Computed values

Compound; System; Functional; Remark; Result
clean Cu2O(111); ordered monolayer of the carboxylic acid C9H18O2 (R-COOH → RCOO* + H*, R = octyl, H* on a surface anion), 3.23 molecules per nm², 1 per cell; r²SCAN+rVV10 on rev-vdW-DF2 geometries; "not checked against measurements; a non-stoichiometric surface may be more stable; protons moved, so the layer isn't quite the equation's product; includes a rearrangement of the surface"; monolayer formation energy per molecule from the uncoated substrate and the vapor (negative values favorable) -2.17 eV
the aqueous cleavage of the Si-N bond of Si(NH2)2(OH)-NHSiH3 (a cluster model of silicon nitride) by H2F3⁻; 3 further explicit waters, etchant at 1 mol/L, associative path; ωB97M-V/SMD//B3LYP-D4; this method missed its lab check; "Eel(INT3, adduct) − Eel(separated reactants) -178.0 kJ mol⁻¹; electronic energy of the fourth transition state (hydrogen transfer) relative to the isolated reactants -130.4 kJ mol⁻¹; electronic energy change from the separate reactants to the fourth intermediate (adduct) -139.9 kJ mol⁻¹; electronic energy of the fifth transition state relative to the separated reactants (H transfer) -124.1 kJ/mol; ΔEel(INT5, adduct) vs. separated reactants -145.5 kJ mol⁻¹; electronic energy of the sixth transition state relative to the separated reactants (Si-N breaks) -129.8 kJ/mol"
gas-phase EI fragmentation HfCl3(O2CH) + e⁻ → [HfCl2(O2CH)]⁺ + Cl + 2e⁻; -; B2GP-PLYP-D3(BJ)//ωB97X-D3(BJ); not checked against measurements; thermochemical threshold Eth(0 K) 11.86 eV
aqueous-phase scission of the germanium–sulfur bond in GeH2(OH)-SGeH3 (a molecular model for GeS2) by HBr; 3 further explicit waters, etchant at 1 mol/L, its parts already together, direct path with no adduct; LC-ωPBE-D3(BJ)/SMD//B3LYP-D4; this method missed its lab check; "maximum Gibbs energy rise from the reactants or any minimum to a later transition state at 25 °C 72.4 kJ mol⁻¹; log10 of the pseudo-first-order Eyring rate constant per bond in s⁻¹ at 25 °C and 1 mol/L preassociated etchant 0.1"
amorphous In-Zn oxide (In:Zn = 1:2); "O atom (bonded to 3 In and 1 Zn; 3.25 Å from the defect) at an O vacancy (charge +2; the missing O was bonded to 3 In and 1 Zn; nearest metals In at 2.3 Å, Zn at 2.5 Å, In at 2.7 Å, In at 3.2 Å and In at 3.3 Å)"; HSE06 on r²SCAN geometries; "such values missed their lab check; a learned potential made the glass"; nuclear quadrupole coupling constant C_Q of ¹⁷O -1.76 MHz
clean (110) surface of tungsten; reaction acetone → C3H5O* + H* (by C-H scission), 1.13 nm² cell, gas at 10 Pa; transition-state theory on r²SCAN+rVV10; "this method missed its lab check on sticking probabilities; the adsorbed molecule has a nearly broken bond"; "common logarithm of the net per-site reaction rate in s⁻¹ at 150 °C, competition from other reactions ignored 4.5; common logarithm of the net per-site reaction rate in s⁻¹ at 250 °C, competition from other reactions ignored 4.5; common logarithm of the net per-site reaction rate in s⁻¹ at 350 °C, competition from other reactions ignored 4.4; common logarithm of the net per-site reaction rate in s⁻¹ at 450 °C, competition from other reactions ignored 4.4"
surface formed by adsorbing HCl on bare AlN(10-10) at an areal density of 2.2 nm⁻²; 0.93 nm² cell; RPBE//r²SCAN+rVV10; -; vacuum-level shift ΔE_vac from the unmodified surface, with the slab-interior potential as reference 0.98 eV
BH3* → BH2* + H* on Mo(110) precovered with 8.9 Cl/nm²; 1.12 nm² cell; rev-vdW-DF2; "this method missed its lab check on clean surfaces' barriers; any barrier to entering the layer is left out"; transition-state energy referenced to the vapor-phase reactant -0.90 eV